Computed values

[WC] tetragonal Ge4Ni4Pd3Si (No. 107), (001) plane strained biaxially by +2%: density of states within about 0.4 eV of the Fermi energy = 0.440 states/eV per atom, strain energy per atom = 6.943 meV per atom, average of the two in-plane principal stresses (tension taken as positive) = 3.959 GPa
[RPBE] rhombohedral Ga13Ge2 (No. 166) (remark: doubtful): density of states within about 0.4 eV of the Fermi energy = 0.269 states/eV per atom
[PBE+D3(BJ)] V2W2Se7Te (P3m1), on the lattice of Ta2W2Se7Te: density of states within about 0.4 eV of the Fermi energy = 0.308 states/eV per atom, spin polarization near the Fermi level = -25.13 %, largest single-site spin moment (m_max) = 0.918 μ_B
[revPBE] hexagonal La5Pb3 (No. 193): density of states within about 0.4 eV of the Fermi energy = 1.093 states/eV per atom
[PBE+D3(BJ)] orthorhombic MoNbS8W2 (No. 44), ε_[001] = -1.5%, uniaxial (remark: doubtful: the average over energy may be far from the value at the Fermi level itself, and can even change the other way): density of states within about 0.4 eV of the Fermi energy = 0.245 states/eV per atom
[DFT-PBEsol] trigonal Cr2MnSb3 (No. 164), (0001) plane strained biaxially by +1%: density of states within about 0.4 eV of the Fermi energy = 0.629 states/eV per atom, spin polarization near the Fermi level = 9.74 %, largest single-site spin moment (m_max) = 2.826 μ_B, strain energy per atom = 1.922 meV per atom, average of the two in-plane principal stresses (tension taken as positive) = 1.648 GPa
[rSCAN] WMoN2 (P3m1), P3m1 order with 12% unlike pairs: density of states within about 0.4 eV of the Fermi energy = 0.372 states/eV per atom
[PBE+D3(BJ)] trigonal HfSSe3V (No. 156), ISPIN = 1: density of states within about 0.4 eV of the Fermi energy = 0.502 states/eV per atom, energy difference E − EFM (reference initialized as FM) = 81.97 meV per V atom
[DFT-PBE] NbZr2W3N6 (P3m1): density of states within about 0.4 eV of the Fermi energy = 0.480 states/eV per atom
[RPBE] monoclinic AgAl3Cu3Pt5 (No. 10), (100) plane strained biaxially by -1%: density of states within about 0.4 eV of the Fermi energy = 0.216 states/eV per atom
[WC] Cr3Hf2ZrN6 (Amm2): density of states within about 0.4 eV of the Fermi energy = 0.312 states/eV per atom, spin polarization near the Fermi level = 6.46 %, largest single-site spin moment (m_max) = 2.658 μ_B
[PBE+D3(BJ)] monoclinic Mo3ReS6Se2 (No. 8), (100) plane strained biaxially by -1.5%: density of states within about 0.4 eV of the Fermi energy = 0.222 states/eV per atom, strain energy per atom = 5.829 meV per atom, average of the two in-plane principal stresses (tension taken as positive) = -3.513 GPa
[DFT-PBEsol] In3Cu5O4 (Pm), at 4 GPa: density of states within about 0.4 eV of the Fermi energy = 0.191 states/eV per atom
[DFT-PBEsol] LiO4Ti2 spinel, (001) plane strained biaxially by +0.75%: density of states within about 0.4 eV of the Fermi energy = 0.337 states/eV per atom, strain energy per atom = 0.630 meV per atom, average of the two in-plane principal stresses (tension taken as positive) = 1.525 GPa
[DFT-PBE] hexagonal S6SnTa3 (No. 193): density of states within about 0.4 eV of the Fermi energy = 0.256 states/eV per atom
[DFT-PBEsol] monoclinic C2SiW (No. 8), uniaxial [100] strain of +1%, laterally clamped (remark: doubtful: the average over energy may be far from the value at the Fermi level itself, and can even change the other way): density of states within about 0.4 eV of the Fermi energy = 0.343 states/eV per atom